* diamond cubic Si, Al_Si-O_i complex, charge -1, C1 but nearly Cs symmetry, local vibrational mode: the 2nd highest of 2: r2SCAN meta-GGA harmonic vibrational frequency 611 cm⁻¹, harmonic wavenumber for a supercell of 64 lattice sites with single-k-point sampling 625 cm⁻¹, ¹⁸O-labelled mode wavenumber in the harmonic approximation (label replacing the ¹⁶O of the defect) 608 cm⁻¹, harmonic LVM frequency ω with one ³⁰Si instead of ²⁸Si at a distance of 1.59 Å from the defect O atom 603 cm⁻¹
* beta-Si3N4, Al_Si-Si_N complex, charge +4, Cs symmetry, local vibrational mode: the highest of 3, mostly of atoms other than the defect's Al, in a phonon gap: HSE06 at r2SCAN's lattice (remark: its lab check passed, but had no case like this) harmonic vibrational frequency 813 cm⁻¹
* GaN(0001), with OH on three in four of the top Ga atoms and H2O on the rest, band of the torsion of OH bonded to Ga (mixed with the Ga-O stretch of OH2 bonded to Ga; the 3rd highest in wavenumber of 4 such; 2 modes per cell), 1.0 nm² cell: DFT (PBEsol) (remark: the slab has an unscreened polarization field) intensity-weighted average harmonic wavenumber 486 cm⁻¹
* α-cristobalite SiO2(101) with 4.9 Si-H per nm², band of the Si-H stretch of SiH bonded to three O (8 modes per cell), computational cell 1.6 nm² in area: rev-vdW-DF2 (remark: such values missed their lab check in r2SCAN+rVV10) intensity-weighted average harmonic wavenumber 2233 cm⁻¹
* m-ZrO2, C_O-C_O complex, charge 0, at a 4-fold site of O and a 3-fold site of O, C1 symmetry, local vibrational mode: the only one, mainly a stretch of C-C: r2SCAN meta-GGA (remark: its lab check passed, but had no case like this) harmonic vibrational frequency 1364 cm⁻¹, ω_harm (both defect ¹²C → ¹³C) 1310 cm⁻¹
* zinc-blende SiGe (space group No. 216), B_Si-V_Si complex, an ordered alloy, charge -1, Cs symmetry, local vibrational mode: the 3rd highest of 3, mainly a stretch of Ge-B: HSE06 at r2SCAN's lattice (remark: another spin is lower in r2SCAN) harmonic wavenumber for a supercell of 64 lattice sites with single-k-point sampling 514 cm⁻¹
* AlN(10-10) with 1 ML NH2 atop surface Al and 1 ML H atop surface N (one per site), band of the antisymmetric N-H stretch of weakly hydrogen-bonded NH2 bonded to Al (4 modes per cell) at the reacting site before the step N-H* + Hf(NMe2)4 → N-Hf(NMe2)3* + HNMe2, computational cell 0.9 nm² in area: rev-vdW-DF2 intensity-weighted average harmonic wavenumber 3444 cm⁻¹
* 4H-SiC, P_Si-N_i complex, 4H polytype, charge 0, Cs symmetry, local vibrational mode: the 3rd highest of 3, mostly of atoms other than the defect's N and P, in a phonon gap: RPBE at r2SCAN's lattice (remark: its lab check passed, but had no case like this) harmonic vibrational frequency 668 cm⁻¹